Calculations on the etch step (*Si)SiF3 + Br(g) → *Si• + SiBrF3(g) (Br• breaking the last Si-Si back bond; once the site has reacted with 2 F2) on Si(100)-(2×1), with one F on each dimer atom (1.18 nm² cell) with r2SCAN+rVV10 yield a Si-Br separation at the saddle point (bond formed in the reaction) of 2.80 angstrom, a Si-Si distance at the transition state, a bond that the reaction breaks of 2.38 angstrom and a minimum possible magnitude of the TS imaginary frequency of 178 cm⁻¹.